[r²SCAN] wurtzite-derived Mg2SbN3: lattice thermal conductivity along the most conductive direction at room temperature (BTE, r2SCAN) = 47.84 W/m-K
[r²SCAN, harmonic] Pd5Ge2 in C2/c: lowest Γ-point optical phonon frequency (r2SCAN, negative if imaginary) = 42 cm-1, highest optical phonon frequency at the Gamma point calculated with r2SCAN without LO/TO splitting = 269 cm-1, ω_min at cell-doubling q-points (r2SCAN, negative if imaginary) = 22 cm-1, r2SCAN imaginary soft-mode frequency (most negative value, 0 if none) = 0 cm-1, highest r2SCAN phonon frequency = 269 cm-1, avg. phonon freq. (DFT, r2SCAN) = 137 cm-1
[r²SCAN] Sc2GeS in R-3m: crystallographic density D_x = 4.15 g/cm^3, energy above the convex hull of competing phases = 24 meV atom⁻¹, cohesive energy (E_coh) = 5.24 eV/atom, density of states at the Fermi level = 0.20 per eV per atom
[r²SCAN] Y3ScO6(111) surface in Ia-3: ionization energy = 5.73 eV
[r²SCAN+rVV10, with independent particles] SrHgSn in P63/mmc: film k at 248 nm = 1.93, thin-film refractive index (n) at λ = 248 nm = 1.44
[r²SCAN] Zr2V3Fe in R-3m: shear modulus of elasticity = 48 GPa, Young's modulus E = 126 GPa
[Ziman's formula (on r²SCAN's electron-phonon coupling, with PBEsol's spin-orbit correction)] Ta2CrB2 in P4/mbm: relative increase in electron-phonon resistivity with temperature at room temperature in r²SCAN (spin-orbit correction included, if any) = 0.433 % per K
[Boltzmann equation in r²SCAN, with Ge's mass set to 204] ternary skutterudite Rh2Ge3S3, temperature: 300, mass of: Ge, mass: 204.0: orientation-averaged phonon thermal conductivity at room temperature from the Boltzmann transport equation using r²SCAN and a modified mass for one element = 9.39 W/m-K, lattice thermal conductivity along the most conductive direction at room temperature (BTE, r2SCAN, atomic mass of one element changed) = 9.55 W/m-K, lowest directional κ_L at room temperature (r2SCAN, phonon BTE, mass of one element altered) = 9.31 W/m-K, r2SCAN-BTE phonon thermal conductivity anisotropy factor (highest/lowest direction) at room temperature after changing the atomic mass of one element = 1.03, κ_lat (avg., isotopically pure, 300 K, r2SCAN-BTE, mass of one element modified) = 9.82 W/m-K, mean phonon Γ/ω at room temperature (r2SCAN BTE, atomic mass of one species altered) = 0.60 %